When CsCaMnCl5 [C2/c] is calculated with r2SCAN+U+rVV10, the volume is 31.7 Å³/atom.

We ran r²SCAN on BaPd₅Ag₇ [Imm2, no. 44] and found that its resistivity times mean free path along worst axis is 27.3 ×10⁻¹⁶ Ω m².

We ran r²SCAN on V8Ga2Al [C2/m] and found that its field gradient Vzz (Ga) is -2.24 ×10²¹ V/m², its field gradient's asymmetry (Ga) is 0.79, its quadrupole coupling size (Ga) is 9.24 MHz, its highest NQR line (Ga) is 5.08 MHz, its field gradient Vzz (Al) is 1.61 ×10²¹ V/m² and its field gradient's asymmetry (Al) is 0.01.

We ran r²SCAN on SrLaSn [P63/mmc] and found that its absorption of a small sphere in water (400 to 700 nm) is 16 μm²/μm³ and its absorption of a small sphere in water (700 to 1350 nm) is 7.0 μm²/μm³.

When Ce4FeBi2 [I4/mmm] is calculated with r2SCAN+rVV10, the electrons per atom (filled shells, Ce 5d) is 2.3, the band centre from the Fermi level (filled shells, Ce 5d) is -2.19 eV, the electrons per atom (filled shells, Ce 4f) is 1.2, the band centre from the Fermi level (filled shells, Ce 4f) is -0.79 eV, the electrons per atom (filled shells, Fe 3d) is 6.9 and the band centre from the Fermi level (filled shells, Fe 3d) is -2.29 eV.

We ran HSE on Na2Cu2TeSe [P-6m2] and found that its computed band gap is 0.71 eV.

We ran r²SCAN on Y5Pt2 [C2/c] and found that its shear modulus is 19.4 GPa, its Young's modulus is 52.8 GPa, its Poisson ratio is 0.36, its density is 7.25 g/cm³, its hydrostatic bulk modulus is 63.6 GPa and its universal anisotropy index is 1.4.

When GeV4Te8 [F-43m] is calculated with r2SCAN+rVV10, the density is 6.27 g/cm³.

We ran r2SCAN shifted to the HSE06 gap on Cu₆Zn₃Sn₃Se₄S₈ [Cm, no. 8] and found that its refractive index at 589 nm (along b) is 2.87, its refractive index at 589 nm (along a) is 3.19 and its refractive index at 589 nm (perpendicular to the ab plane) is 3.33.

We ran r²SCAN on Sr2CaPt4Ga3 [P-4m2] and found that its quadrupole coupling size (Ca) is 2.54 MHz and its highest NQR line (Ca) is 0.544 MHz.

We ran r²SCAN on CsNO₃ [P3₁, no. 144] and found that its bulk modulus is 21 GPa. Experimentally, it has a bulk modulus of 19.2 GPa.

We ran r2SCAN+rVV10 on La₅GeS₄ [I4/m, no. 87] and found that its reflectance (450 nm) is 25 %, its reflectance (550 nm) is 24 %, its reflectance (633 nm) is 29 % and its reflectance (650 nm) is 30 %.